r2SCAN run on zincblende ZnSe (No. 216), O in an interstitial position finished: nearest-neighbor O-Se distance (charge state +1) = 1.77 angstrom